Computed values

Task: estimate the hybrid DFT (HSE06) result for hexagonal thulium(III) hydroxide (Tm(OH)3) (P63/m) (remark: 4f levels left out).
Answer: calculated least direct gap 5.49 eV

Q: What does hybrid DFT (HSE06) give for orthorhombic K2BeP2 (Cmc21)?
A: The calculated least direct gap is 2.16 eV.